DFT results

We ran r2SCAN on KLi5F6 (C2/m) (remark: doubtful) and found that its hole eff. mass (directional harmonic avg.) is 2.753 m₀.
When trigonal ZrSn<sub>3</sub>SSe<sub>7</sub> (P3m1) is calculated with optB88-vdW, the arithmetic mean of the Voigt and Reuss shear moduli is 18.70 GPa, the Young's modulus (Voigt–Reuss–Hill average) is 46.98 GPa, the single-crystal elastic constant C11 is 101.5 GPa, the single-crystal elastic constant C12 is 26.31 GPa and the single-crystal elastic constant C13 is 14.52 GPa.
When tetragonal Ba<sub>3</sub>STe<sub>2</sub> (I4/mmm) is calculated with PBEsol+D3, the hole eff. mass (directional harmonic avg.) is 0.355 m₀.
When tetragonal Sr<sub>4</sub>IrAu intermetallic (P4/mmm) is calculated with r2SCAN (remark: doubtful), the intrinsic resistivity at 300 K is 31.6 micro-ohm cm.
When monoclinic barium calcium tin sulfide Ba<sub>3</sub>Ca<sub>2</sub>SnS<sub>6</sub> (C2) is calculated with DD-r2SCANH, the calculated minimum direct band gap is 3.361 eV.
When monoclinic YIn<sub>2</sub>Te<sub>2</sub>S<sub>2</sub> (Cm) (lattice parameters set to ScIn<sub>2</sub>Te<sub>2</sub>S<sub>2</sub> values) is calculated with HISS, the calculated electronic band gap is 0.00 eV.
We ran PBEsol on Sc2SiGeO7 (Cm) (-0.75% biaxial strain in the (001) plane) and found that its cell volume per atom is 11.8 A^3/atom.
When rhombohedral sodium lanthanum thallium iodide Na<sub>2</sub>LaTlI<sub>6</sub> (R3) is calculated with PBEsol, the electron effective mass is 1.95 m₀.